Computed values

Compound & Case & Theory & Remark & Result \\
\hline
Pm-3m PdCu3(100) on C2/c YNbO4(010) & - & r2SCAN+rVV10 with HSE06 band edges & this method failed a lab check: a barrier's change between two metals on one substrate & electron injection barrier 0.92 eV; hole injection barrier 4.26 eV \\
amorphous NbTbO4/GaN & - & r2SCAN with hybrid band edges & a learned potential made the glass; this method failed a lab check: barrier for electrons; 4f levels left out & conduction band offset E_c(insulator) − E_c(semiconductor) 0.913 eV \\
Ru(0001)/ML MoS2 contact & - & r2SCAN+rVV10 with HSE06 band edges & this method failed a lab check: a barrier's change between two contacts, against spectra & electron injection barrier 0.649 eV; hole injection barrier 1.429 eV \\
ZrZn on ZnO(10-10) & - & r2SCAN with HSE06 band edges & this method failed its lab check & electron injection barrier -0.12 eV; hole injection barrier 2.62 eV \\
VNi2/ZnO(000-1) Schottky junction & - & r2SCAN with HSE06 band edges & this method failed its lab check & electron injection barrier 0.19 eV; hole injection barrier 2.31 eV \\
P21/m Pt6Si5(001) on I41/a SrAu2O4(100) & - & r2SCAN+rVV10 with HSE06 band edges & this method failed a lab check: a barrier's change between two metals on one substrate & electron injection barrier 1.31 eV; hole injection barrier 1.82 eV \\
I4/mcm TiSb2(112) on P42/mnm MgF2(101) & - & r2SCAN+rVV10 with HSE06 band edges & this method failed a lab check: a barrier's change between two metals on one substrate & electron injection barrier 2.87 eV; hole injection barrier 6.76 eV \\
CoSi/InAlP2(110) Schottky junction & - & r2SCAN with HSE06 band edges & this method failed a lab check: a barrier's change between two contacts on one III–V crystal; this method failed a lab check: a barrier's change between two nitrides or other such compounds on Si or Ge & electron injection barrier 1.10 eV; hole injection barrier 1.13 eV \\
LuB2/H-terminated diamond(110) Schottky junction & - & r2SCAN with HSE06 band edges & this method failed its lab check & electron injection barrier 4.47 eV; hole injection barrier 0.82 eV \\
cubic Nb3Pt(111) on rhombohedral KLaS2(0001) & - & r2SCAN+rVV10 with HSE06 band edges & this method failed a lab check: a barrier's change between two metals on one substrate & electron injection barrier 0.09 eV; hole injection barrier 3.35 eV \\
YS on 6H-SiC(000-1) & - & r2SCAN with HSE06 band edges & this method failed its lab check & electron injection barrier 2.74 eV; hole injection barrier 0.17 eV \\
WN/Si(100) Schottky junction & - & r2SCAN with HSE06 band edges & this method failed its lab check & electron injection barrier 0.76 eV; hole injection barrier 0.36 eV \\
Cr(110)/ML WSe2 contact & - & r2SCAN+rVV10 with HSE06 band edges & this method failed a lab check: a barrier's change between two contacts, against spectra & electron injection barrier 0.759 eV; hole injection barrier 0.99 eV \\
NaCl(001) (rock salt type) covered by CuAu(101) & - & r2SCAN+rVV10 with HSE06 band edges & - & electron injection barrier 3.27 eV \\
amorphous La0.6Zr0.4O1.7/AlGaAs2 & - & r2SCAN with hybrid band edges & a learned potential made the glass; this method failed its lab check & conduction band offset E_c(insulator) − E_c(semiconductor) 1.336 eV; valence band offset E_v(semiconductor) − E_v(insulator) 2.476 eV \\
ScAg4 on 6H-SiC(0001) & - & r2SCAN with HSE06 band edges & this method failed its lab check & electron injection barrier 0.96 eV; hole injection barrier 1.95 eV \\
hexagonal PtSn(10-10) on cubic Rb2Se(110) & - & r2SCAN+rVV10 with HSE06 band edges & this method failed a lab check: a barrier's change between two metals on one substrate & electron injection barrier 1.03 eV; hole injection barrier 1.60 eV \\
tetragonal Zr2Ni(101) on trigonal SrMg2As2(10-11) & - & r2SCAN+rVV10 with HSE06 band edges & this method failed a lab check: a barrier's change between two metals on one substrate & electron injection barrier 0.48 eV; hole injection barrier 1.38 eV \\
P63/mmc Ru(10-11) on F-43m BN(110) & - & r2SCAN+rVV10 with HSE06 band edges & this method failed a lab check: a barrier's change between two metals on one substrate & electron injection barrier 3.12 eV; hole injection barrier 2.67 eV \\
O as an interstitial at the interface of NiSi2(111) on Si(111), type A & 1.95×10¹⁴ per cm² & HSE & an idealized interface; the same calculation in r2SCAN failed its lab check & Schottky barrier height for electrons 0.77 eV; p-type Schottky barrier height 0.38 eV \\
interfacial boron impurity on germanium lattice sites, NiGe(101) on Ge(111) & 1.79×10¹⁴ per cm² & r²SCAN & the Fermi level reaches a band edge; an idealized interface; this method failed its lab check & Schottky barrier height for electrons 0.40 eV; p-type Schottky barrier height -0.04 eV \\
hexagonal Zr(10-11) on tetragonal YPO4(110) & - & r2SCAN+rVV10 with HSE06 band edges & this method failed a lab check: a barrier's change between two metals on one substrate & electron injection barrier 2.29 eV; hole injection barrier 5.58 eV \\
NbN/diamond(111) Schottky junction & - & r2SCAN with HSE06 band edges & this method failed its lab check & electron injection barrier 4.27 eV; hole injection barrier 1.03 eV \\
LaTe on GaP(110) & - & r2SCAN with HSE06 band edges & this method failed its lab check & electron injection barrier 1.14 eV; hole injection barrier 1.09 eV \\